First-principles data

Task: estimate the HSE06 ΔSCF on r2SCAN+rVV10 geometries result for an N atom (bonded to 3 Si, and to Zr of the surface) of intact adsorbed trisilylamine on bare monoclinic ZrO2(-111) (coverage 0.75 per nm²) (remark: not checked against measurements; at best metastable, as a reacted form is lower).
Answer: shift in N 1s core ionisation energy relative to nitrogen attached to 3 Si in SiH₃(NSi₂H₆) gas -1.41 eV

Q: What does HSE06 hybrid DFT give for Sn_Se in γ-InSe (Wyckoff 3a site with 3 In neighbours, mean distance 2.65 Å, chemical potentials set to the elemental phases) (remark: not checked against measurements)?
A: The defect formation energy at the valence band maximum (q = +2) is 2.74 eV.

Q: What does rev-vdW-DF2 give for cleavage of SiH₄* into SiH₃* and H* on CoSi(100) with Co/Si termination and 1.9 preadsorbed Cp per nm² (1.56 nm² surface supercell) (remark: this method missed its lab check on clean surfaces' barriers)?
A: The intrinsic activation energy of the surface step, from the adsorbed reactant is 0.15 eV, the activation barrier for the back reaction starting from separately adsorbed products is 0.54 eV and the TS energy vs. gas-phase reactant is -1.00 eV.

Task: estimate the r2SCAN with semicore states result for a Zn atom (bonded to 4 O at 1.90 to 2.14 Å) in amorphous In-Zn oxide (In:Zn = 1:2) (defect-free, quenched sample 5) (remark: such values missed their lab check; a learned potential made the glass).
Answer: C_Q(⁶⁷Zn) 26.1 MHz

Task: estimate the r2SCAN meta-GGA result for a Ga atom (bonded to 4 O; 3.66 Å from the defect) at an O vacancy holding two H (charge +2; as one H on metal and a hydroxyl; the missing O was bonded to 2 Ga and 1 Zn; nearest metals Ga at 1.7 Å, Ga at 1.9 Å, Zn at 2.3 Å, Zn at 2.7 Å and Ga at 3.4 Å) in amorphous Ga-Zn oxide (Ga:Zn = 1:1) (remark: not checked against measurements; a learned potential made the glass; without the cell's charged background, about 0.2 eV higher per unit of positive charge; with the core hole its sign may differ).
Answer: Ga 1s binding energy shift in the initial-state approximation, relative to the Ga mean in the pristine film -0.28 eV and initial-state contribution to the Ga 1s binding energy shift, referenced to the same atom with no defect present -0.09 eV

Q: What does RPBE ΔSCF on r2SCAN+rVV10 geometries give for an S atom (bonded to 3 Co of the surface) of reacted COS (split into CO (on Co) and S (on Co)) on clean Co(0001) (areal coverage of 1.19 per square nanometer) (remark: its lab check passed, but had no case like this; other products may be lower)?
A: The S 2p3/2 core-level binding energy (CLBE, Fermi-level reference, aligned to one measured peak) is 161.02 eV.

Task: estimate the rev-vdW-DF2 result for CH₂CH₂OH* on PhEt-covered Mo(110) (1.7 PhEt nm⁻²) (1.75 nm² cell, PhEt: ethylbenzene) (remark: this method missed its lab check on clean surfaces; the search may have missed a lower arrangement of the layer).
Answer: energy of formation from CH₄(g), H₂O(g) and H₂(g) 1.17 eV

Q: What does LC-ωPBE-D3(BJ)/SMD//B3LYP-D4 give for the aqueous cleavage of the Si-O bond of Si(OSiH3)2(O⁻)-OSiH3 (a cluster model of SiO2 in an alkali) by water (associative pathway in pure water, 3 extra explicit H2O) (remark: this method missed its lab check; the change with temperature is unreliable)?
A: The log10 of the Eyring rate constant per bond (s⁻¹) in pure water at 80 °C is 1.4 and the log10 of the Eyring rate constant per bond (s⁻¹) in pure water at 160 °C is 3.2.

Q: What does HISS give for oxygen at an interstitial site near the junction of orthorhombic-phase Hf₀.₅Zr₀.₅O₂(100) and amorphous SiO₂ (0.4 Å into the orthorhombic Hf0.5Zr0.5O2 from interface 2, bonded to 1 Hf + 1 Si + 1 Zr at charge +2, bonded to 1 Hf + 1 Si + 1 Zr at charge -2) (remark: one site in one model; its rebonding leaves an atom further out short of a bond; the defect moves or rebonds away from this site; its depth differs with its charge; the same calculation in HSE06 missed its lab check)?
A: The effective Hubbard correlation energy U of the defect at charge +1 is 0.30 eV.

Q: What does ωB97X-D3(BJ) give for the gas-phase addition Mo((CH3)3CN)2Cl2 + SiH2Cl2 → Mo(SiH2ClNC(CH3)3)((CH3)3CN)Cl3?
A: The molar reaction entropy ΔrS at T = 298 K and p = 1 bar is -198.7 J/(mol K) and the ΔZPVE from reactants to products is 7.9 kJ/mol.

Q: What does rev-vdW-DF2 give for SiH₃ adsorbed on Ru(0001) precovered with 3.1 Me-amd per nm² (1.59 nm² cell, Me-amd: N,N'-dimethylacetamidinate) (remark: this method missed its lab check on clean surfaces)?
A: The formation energy referenced to gas-phase SiH₄ and H₂ is -2.00 eV.

Q: What does RPBE//rev-vdW-DF2 give for the reaction 2 MoOCl4(g) + 4 NH3(g) → Mo2N(s) + 3/2 N2(g) + 8 HCl(g) + 2 H2O(g) (remark: this method missed its lab check, putting depositions too far uphill)?
A: The reaction energy from total electronic energies is 4.14 eV, the Gibbs free energy of reaction at 200 °C and 1 bar partial pressure of each gas is -0.19 eV, the Gibbs free energy of reaction at 300 °C and 1 bar partial pressure of each gas is -0.91 eV and the Gibbs free energy of reaction at 400 °C and 1 bar partial pressure of each gas is -1.64 eV.

Q: What does HSEsol give for a Zn_Cu-Zn_Cu pair in Cu₂O (space group Pn3̄m) (lowest formation energy configuration for each q) (remark: the pair may not be bound; not checked against measurements)?
A: The (+1/+2) charge transition level above the VBM is 0.74 eV, the pressure coefficient of the (+2/+1) charge transition level with respect to the valence band edge is 9 meV/GPa and the pressure coefficient of the depth of the (+2/+1) charge transition level below the conduction band edge is 14 meV/GPa.

Task: estimate the PBEsol on r2SCAN+rVV10 geometries result for a free-standing wurtzite (P6_3mc) GaN(0001) slab with 7 cation layers (2×2 supercell, 3 OH⁻ added on the face P points toward and 3 H⁺ on the opposite face, 1 substitutional Y_Ga per 35 Å² in the middle layers) (remark: not checked against measurements; sensitive to the arrangement of H; its sign can depend on which middle layer the dopants took).
Answer: doping-induced change in the vacuum level difference (positive polar surface minus negative polar surface) -0.08 eV

Task: estimate the DD-r2SCAN result for a C_As-V_Ga pair in GaAs (N↑ − N↓ equivalent to 1 μB at q = -1 and 2 μB at q = -2, higher-lying local minimum at q = -1) (remark: may be a broken-symmetry spin state; the pair isn't bound at some charges; from an extrapolated curve; such values missed their lab check).
Answer: reorganization energy in charge state -1, from the optimized geometry of charge state -2 0.12 eV and Huang-Rhys parameter for charge state -1, from the relaxed geometry of charge state -2 12

Task: estimate the r2SCAN+rVV10 result for a single Ir atom adsorbed on clean ZrN(100) (remark: the program warned about an electronic state).
Answer: nearest-neighbor N distance at the lowest-energy site 2.02 Å, had at the global-minimum site (zero at the clean surface's outermost atom) 1.72 Å, QTAIM (Bader) charge at the minimum-energy site -1.02 e and abs(μ_spin) on the adatom (Hirshfeld, lowest site) 0.93 μB